1. Ge3C [P3m1], substitutional gallium impurity at the germanium site (next to 4 Ge), 1 in every 27 substituted: PBE electronic density of states near the Fermi level (within about 0.4 eV) 0.202 states/eV per atom
2. BaSr4 [R-3m], neutral strontium interstitial, supercell size: 35 atoms: PBEsol electronic density of states near the Fermi level (within about 0.4 eV) 1.359 states/eV per atom
3. MAX-phase Nb2GaC: PBE electronic density of states near the Fermi level (within about 0.4 eV) 0.412 states/eV per atom
4. CSi7 [R3m], substitutional aluminum impurity at the carbon site, 1 in every 4 substituted: PBEsol electronic density of states near the Fermi level (within about 0.4 eV) 0.181 states/eV per atom
5. ThPt2 [Fd-3m], substitutional strontium impurity at the thorium site, 1 in every 8 substituted: PBEsol electronic density of states near the Fermi level (within about 0.4 eV) 0.682 states/eV per atom
6. VOBr, substitutional chlorine impurity at the oxygen site in a sheet, 25% Cl substitution: r2SCAN electronic density of states near the Fermi level (within about 0.4 eV) 0.282 states/eV per atom, spin polarization around the Fermi energy 99.99 %, net magnetic moment of the simulation cell (spin only) 9 μB, highest spin moment of any atom 1.861 μB
7. TaMo3S8 [Pmm2]: rev-vdW-DF2 electronic density of states near the Fermi level (within about 0.4 eV) 0.228 states/eV per atom
8. TaPt3S2Se6 [Pm], Sb substituting for S (next to 2 Pt and 1 Ta), 1 in 6: GFN1-xTB (tight binding) electronic density of states near the Fermi level (within about 0.4 eV) 0.350 states/eV per atom